DFT results

Compound; System; Functional; Remark; Result
α-cristobalite SiO2(101) with 4.9 F per nm²; "band of the Si-F stretch of F bonded to Si (mixed with the motion of the slab's own bonds; 8 modes per cell), 1.6 nm² cell"; r²SCAN+rVV10; such values missed their lab check in r2SCAN+rVV10; mean harmonic wavenumber weighted by IR intensity 978 cm-1
otherwise H-passivated Si(001)-(2×1) surface; band of the Ge-H stretch of GeH bonded to Ge and two Si (one mode per cell) at the reacting site after the step SiH3CH3(g) → SiH2CH3* + H* (at the two atoms of one dimer (bare Ge and bare Ge)), in-plane cell area of 2.4 nm²; r²SCAN+rVV10; the product may have lower forms; "harmonic frequency ω 2067 cm-1; band position with Morse anharmonic correction 1986 cm-1; harmonic wavenumber ν̃ of the deuterated analogue (D instead of H) 1471 cm-1"
m-HfO₂; defect pair of a H interstitial defect and a Hf vacancy, charge -1, at a 3-fold site of O, C1 symmetry, local vibrational mode: the 3rd highest of 3, shared by the defect's O and H; HSE06 at r²SCAN's lattice; "its lab check passed, but had no case like this; the structure may be metastable in r2SCAN; the structure changed as it relaxed"; harmonic frequency ω 905 cm-1
beta-Ga₂O₃; Si replacing Ga, charge +1, at a 4-fold site of Ga, Cs symmetry, local vibrational mode: the highest of 4, mainly a stretch of O-Si; PBEsol at r²SCAN's lattice; its lab check passed, but had no case like this; harmonic frequency ω 868 cm-1
β-Si3N4(0001) with 6.0 NH2 and 6.0 NH per nm²; "band of the Si-N stretch of NH2 bonded to Si (mixed with the motion of the slab's own bonds; rock of NH2 bonded to Si; one mode per cell) at the reacting site after the step N-MoF5* + N2H4 → N-MoF4(NHNH2)* + HF (earlier: MoF6 binds at N-H and loses F as HF; one surface proton had also moved), 1.5 nm² cell"; DFT (PBEsol); "such values missed their lab check in r2SCAN+rVV10; the product may have lower forms"; harmonic frequency ω 885 cm-1
otherwise H-covered Ge(110); band of the Ge-H stretch of GeH bonded to three Ge (one mode per cell) at the reacting site before the step SiH2Cl2(g) → SiHCl2* + H* (at two bonded surface atoms (bare Ge and bare Ge)), 1.4 nm² cell; rev-vdW-DF2; -; harmonic frequency ω 1924 cm-1
hydroxylated α-Al2O3(0001), with 15.3 bridging OH per nm²; "gain peak (mostly the bend of OH bonded to two Al and Hf; the higher in wavenumber of 2 such) in the infrared difference spectrum (after less before, reacting groups only, field normal to the surface, 20 cm-1 line width) of the step O-H* + HfI4 → O-HfI3* + HI, 1.4 nm² cell"; r²SCAN+rVV10; "such values missed their lab check in r2SCAN+rVV10; the product may have lower forms"; harmonic frequency ω 1120 cm-1
wurtzite GaN; defect pair of O replacing N and Be replacing Ga, charge 0, C3v symmetry, local vibrational mode: the 2nd highest of 4, 2-fold degenerate, in a phonon gap; PBEsol at r²SCAN's lattice; its lab check passed, but had no case like this; harmonic frequency ω 476 cm-1